Calculated properties

1. parallel bilayer of BN midway between Ab Bc and Ab Ca stacking, sites lettered from the bottom, anions in capitals, doped by two symmetric gates, carriers at 300 K, atoms held fixed: rev-vdW-DF2 (remark: not checked against measurements) electronic free energy relative to Ab Bc stacking with 3×10¹³ holes per cm² 3.22 meV per unit cell, electronic free energy relative to Ab Bc stacking with 1×10¹³ holes per cm² 3.89 meV per unit cell, electronic free energy relative to Ab Bc stacking with 0.3×10¹³ holes per cm² 4.10 meV per unit cell, electronic free energy relative to Ab Bc stacking with no carriers 4.17 meV per unit cell